According to r²SCAN with spin-orbit coupling, Au₂Se₃O₁₀ [Cmc2₁] has a VBM spin splitting (r2SCAN) of 9 meV, a coefficient of the k-linear term in the valence-band-edge spin splitting calculated with r2SCAN of 0.11 eV Å, a Rashba-like share of the spin pattern at the top of the valence band (r2SCAN meta-GGA) of 70 %, a uniaxial share of the spin texture around the valence band maximum, calculated with r2SCAN of 96 % and an overall uniaxial spin fraction at the valence band maximum in r²SCAN of 96 %.